DFT results

Task: estimate the PBEsol result for the band of the C-C stretch of CH bonded to two C and Hf (the lower in wavenumber of 2 such; one mode per cell) at the reacting site after the step O-H* + Hf(MeCp)2Me(OMe) → O-Hf(MeCp)Me(OMe)* + MeCpH on SiO2(101) (α-cristobalite, 4.9 single silanols/nm²) (1.6 nm² cell) (remark: not checked against measurements; the product may have lower forms).
Answer: infrared intensity per cell for polarization perpendicular to the surface 1.1 km/mol